{"formula": "decomposition of Si3H8* to SiH3SiH2* + SiH3* on acac-covered Ni/Si-terminated NiSi(111) at 1.9 acac/nm²", "case": "1.54 nm² cell, acac: acetylacetonate", "xc": "harmonic transition-state theory on RPBE//rev-vdW-DF2", "remark": "the surface itself rearranges; only an estimate, as no saddle converged", "log10 of the backward rate constant in s⁻¹ (300 °C, per site at unit coverages)": -10.5, "log10 of the reaction probability per collision from the gas (300 °C, if the layer doesn't block it)": -25.0}